DFT results

With DFT (LDA), we obtain for a parallel bilayer of boron phosphide on MoS2 in AbA Ab stacking (sites lettered from the bottom, anions in capitals, strained to a common lattice) (remark: not checked against measurements) an energy relative to AbA Bc stacking of 40.55 meV per unit cell, an interlayer gap Δz between the interfacial atomic planes of 3.491 Å and an electrostatic potential jump from the vacuum below to the vacuum above of 129.9 mV. Calculations on a parallel bilayer of boron phosphide on WS2 in AbA Ca stacking (sites lettered from the bottom, anions in capitals, strained to a common lattice) with RPA@PBEsol on r2SCAN+rVV10 geometries (remark: not checked against measurements; sensitive to the layer spacing, which this method didn't relax) yield an energy relative to AbA Bc stacking of 32.84 meV per unit cell.